Computed values

Task: estimate the r2SCAN result for rhombohedral CoFe4Si2 [R-3m] (in the Fe4CoGe2 lattice).
Answer: net magnetic moment μ 1.35 μB per atom